Task: estimate the HSE06 result for Zn2Ni2La4BC (space group I4/mmm, #139) (remark: doubtful: the cell and its end members may not have kept one structure).
Answer: energy of mixing from La2NiZnC and La2NiZnB in the P4/mmm structure -14.54 meV/atom